{"formula": "aqueous reaction H2O + H16Ge10O2 (SMILES [OH][Ge]1([OH])[GeH]2[GeH2][GeH]3[GeH2][GeH]([GeH2]2)[GeH2][GeH]1[GeH2]3) → H18Ge10O3 (SMILES [OH][Ge]([OH])([OH])[GeH]1[GeH2][GeH]2[GeH2][GeH2][GeH2][GeH]([GeH2]2)[GeH2]1)", "case": "undissociated molecules at 1 mol/L in pure water, no explicit solvent", "xc": "ωB97M-V/SMD//B3LYP-D4", "remark": "checked against only a few measurements", "free-energy change ΔG from reactants to products at 25 °C [kJ/mol]": 18.5, "electronic energy of reaction [kJ/mol]": -5.0}
{"formula": "solution-phase reaction H2O2 + TiF3(NH2) → NH3 + TiF3(OOH) (solvent: water)", "case": "undissociated molecules at 1 mol/L in pure water, no explicit solvent", "xc": "r2SCAN-D4/SMD//B3LYP-D4", "remark": "checked against only a few measurements", "free-energy change ΔG from reactants to products at 25 °C [kJ/mol]": -66.4}
{"formula": "the aqueous reaction H2O + Si(OH)3(CH2SiF3) → Si(OH)3(CH3) + SiF3(OH)", "case": "undissociated molecules at 1 mol/L in pure water, no explicit solvent", "xc": "PBE0-D3(BJ)/SMD//B3LYP-D4", "remark": "checked against only a few measurements", "free-energy change ΔG from reactants to products at 25 °C [kJ/mol]": -78.6}
{"formula": "the aqueous reaction HCl + GeF2(OH)(OSiH3) → SiH3(OH) + GeF2Cl(OH)", "case": "undissociated molecules at 1 mol/L in pure water, no explicit solvent", "xc": "r2SCAN-D4/SMD//B3LYP-D4", "remark": "checked against only a few measurements", "free-energy change ΔG from reactants to products at 25 °C [kJ/mol]": -24.3}